[ωB97M-V//ωB97X-D3(BJ)] the gas-phase dissociation GaMe(dmae)⁺ → Ga(dmae)⁺ + CH3, dmae: 2-dimethylaminoethoxo (remark: not checked against measurements): ΔE of dissociation at 0 K = 3.53 eV
[ωB97M-V//ωB97X-D3(BJ)] IrH(PF3)3⁻(g) → IrH(PF3)2(g) + PF3⁻(g) (remark: not checked against measurements): ΔE of dissociation at 0 K = 4.66 eV
[ωB97M-V//ωB97X-D3(BJ)] the gas-phase dissociation Ir(thd)(CO)⁺ → Ir(thd) + CO⁺, thd: 2,2,6,6-tetramethyl-3,5-heptanedionato (remark: not checked against measurements): ΔE of dissociation at 0 K = 9.94 eV
[ωB97M-V//ωB97X-D3(BJ)] gas-phase dissociation Si(OMe)(OEt)⁻ → Si(OMe) + OEt⁻ (remark: not checked against measurements; more diffuse functions might bind the anion more; the ion is at best metastable): ΔE of dissociation at 0 K = 2.91 eV
[ωB97M-V//ωB97X-D3(BJ)] loss of Cl⁺ from gas-phase SiClI2⁺ leaving neutral SiI2 (remark: not checked against measurements): ΔE of dissociation at 0 K = 8.50 eV
[ωB97M-V//ωB97X-D3(BJ)] the gas-phase dissociation POBr2⁺ → POBr⁺ + Br (remark: not checked against measurements): ΔE of dissociation at 0 K = 3.02 eV
[ωB97M-V//ωB97X-D3(BJ)] gas-phase dissociation SiBr(OMe)⁻ → SiBr⁻ + OCH3 (remark: not checked against measurements): ΔE of dissociation at 0 K = 4.03 eV
[ωB97M-V//ωB97X-D3(BJ)] gas-phase dissociation HfCl(OMe)⁺ → HfCl + OCH3⁺ (rearranged) (remark: not checked against measurements): ΔE of dissociation at 0 K = 5.52 eV
[ωB97M-V//ωB97X-D3(BJ)] loss of O⁺ from gas-phase FeOCl⁺ leaving neutral FeCl (remark: not checked against measurements; the double hybrid and the other functionals disagree; a ground state's spin is unsure): ΔE of dissociation at 0 K = 7.72 eV
[ωB97M-V//ωB97X-D3(BJ)] dissociation of gaseous SiF3(O2CH)⁻ into SiF3⁻ and O2CH (remark: not checked against measurements): ΔE of dissociation at 0 K = 3.42 eV
[ωB97M-V//ωB97X-D3(BJ)] loss of Br⁺ from gas-phase PCl2Br⁺ leaving neutral PCl2 (remark: not checked against measurements): ΔE of dissociation at 0 K = 4.65 eV
[ωB97M-V//ωB97X-D3(BJ)] loss of Cl⁺ from gas-phase TeOCl⁺ leaving neutral TeO (remark: not checked against measurements): ΔE of dissociation at 0 K = 6.33 eV
[ωB97M-V//ωB97X-D3(BJ)] the gas-phase dissociation SbH2Br⁺ (rearranged) → SbHBr + H⁺ (remark: not checked against measurements): ΔE of dissociation at 0 K = 7.03 eV
[ωB97M-V//ωB97X-D3(BJ)] gas-phase dissociation RhCp(PF3)⁻ → Rh(PF3)⁻ + Cp (remark: not checked against measurements): ΔE of dissociation at 0 K = 3.42 eV
[ωB97M-V//ωB97X-D3(BJ)] dissociation of gaseous Ru(CO)3(NH3)⁻ into Ru(CO)2(NH3)⁻ and CO (remark: not checked against measurements): ΔE of dissociation at 0 K = 1.61 eV
[ωB97M-V//ωB97X-D3(BJ)] GaH3(OH2)⁺ → GaH2(OH2)⁺ + H (gas phase) (remark: not checked against measurements): ΔE of dissociation at 0 K = 0.03 eV